DFT results

1. GaSbO4 [P-421m]: r2SCAN+rVV10 net magnetic moment μ 0.00 μB/atom
2. NaAs4O6Cl [Cm]: vdW-DF3-opt2 net magnetic moment μ 0.00 μB/atom
3. CdAl2Se2S2 [C2]: PBEsol net magnetic moment μ 0.00 μB/atom
4. Ruddlesden-Popper K3Zn2F7: r2SCAN net magnetic moment μ 0.00 μB/atom
5. iridium fluoride IrF3 [C2/m]: r2SCAN+rVV10 net magnetic moment μ 0.00 μB/atom
6. Heusler YPd2Bi: PBEsol net magnetic moment μ 0.00 μB/atom
7. Zr2N2Se [P63/mmc]: r2SCAN+rVV10 net magnetic moment μ 0.00 μB/atom
8. CsCaPO4 [P6_3]: r2SCAN net magnetic moment μ 0.00 μB/atom
9. Ca2CdAs2 [Cmc21]: r2SCAN net magnetic moment μ 0.00 μB/atom
10. nickel platinum silicide NiPtSi [Pnma]: r2SCAN net magnetic moment μ 0.00 μB/atom
11. Sr2FeTiO6 [Fm-3m]: r2SCAN+U net magnetic moment μ 0.00 μB/atom
12. magnesium beryllium molybdenum oxide MgBe2MoO6 [R-3]: r2SCAN+rVV10 net magnetic moment μ 0.00 μB/atom
13. mercury chromium oxide Hg2CrO5 [P2_1/m]: r2SCAN+U net magnetic moment μ 0.00 μB/atom
14. chalcopyrite LiGaSe2: HSE06+D3 net magnetic moment μ 0.00 μB/atom
15. ThCoGe2Si [I4mm]: r2SCAN net magnetic moment μ 0.00 μB/atom
16. holmium palladium silicide HoPd2Si2 [I4/mmm]: r2SCAN (remark: 4f moments left out) net magnetic moment μ 0.00 μB/atom